Computed values

formula & space group & case & functional & remark & result \\
\hline
Sn(100)/CaO(110) & - & - & r²SCAN+rVV10 with HSE06 band edges & - & Φ$_{Bn}$ 1.83 eV \\
WSSe on MoSe2 & - & - & r²SCAN+rVV10 with HSE06 band edges & - & conduction band offset ΔE$_{c}$ (positive if lower in MoSe$_{2}$) 0.492 eV \\
Ba$_{2}$ZnN$_{2}$(110)/ZnSnP$_{2}$(101) stack & - & - & r²SCAN+rVV10 & - & interface separation energy 1.45 J/m^2; closest atomic contact across the interface 1.78 Å; interface dipole barrier -2.72 eV \\
MgI2 on BiTeI & - & - & r²SCAN+rVV10 & - & E$_{bind}$ 9.33 meV Å⁻²; interlayer distance d 3.78 Å; interfacial dipole step ΔV -0.0516 eV \\
Zn(0001)/AgInTe$_{2}$(110) stack & - & - & r²SCAN+rVV10 & this method failed a lab check: work of separation & interface separation energy 0.494 J/m^2 \\
Mo7 Ti1 & #123 & (312) surface plane & DFT-r2SCAN & - & γ$_{surf}$ 3.11 J/m^2 \\
film of Au$_{3}$V on a-ZrO$_{2}$ & - & - & DFT-r2SCAN & a learned potential made the glass & vacuum WF of the gate electrode with the dielectric removed 4.55 eV; unrelaxed work of separation 1.19 J/m^2 \\
I41/a BaWO4(001) on I4/mmm Rb2HgO2(001) & - & - & r²SCAN+rVV10 & - & interface separation energy 0.513 J/m^2; closest atomic contact across the interface 2.72 Å; interface dipole barrier 2.30 eV \\
WC(10-10) on top of AlSb(100), fit 2 & - & - & r²SCAN+rVV10 with HSE06 band edges & this method failed a lab check: a barrier's change between two metals on one substrate & Φ$_{Bn}$ 1.17 eV; Φ$_{Bp}$ 0.389 eV \\
InN(0001)A/Cs$_{2}$ZrCl$_{6}$(111) stack & - & - & r²SCAN+rVV10 & - & interface separation energy 0.779 J/m^2; closest atomic contact across the interface 2.83 Å \\
TaC(100)/MgCu$_{2}$(100) stack & - & - & r²SCAN+rVV10 & - & interface separation energy 2.24 J/m^2; closest atomic contact across the interface 1.90 Å; work function of TaC minus that of MgCu$_{2}$ -0.800 eV \\
KNbO$_{3}$/K$_{0.5}$Na$_{0.5}$SbO$_{3}$ heterojunction, (001) orientation, at the in-plane lattice constant of SrTiO$_{3}$ & - & - & a dielectric-dependent hybrid + SOC & - & valence band offset ΔE$_{v}$ (positive if lower in K$_{0.5}$Na$_{0.5}$SbO$_{3}$) 0.554 eV; computed band gap of KNbO$_{3}$ 2.98 eV; computed band gap of K$_{0.5}$Na$_{0.5}$SbO$_{3}$ 2.54 eV \\